mBJ gives empressite (AgTe) (after r2SCAN+rVV10 structural relaxation) a calculated lowest direct bandgap of 0.65 eV. As measured, it has a band gap of 0.73 eV (orthorhombic).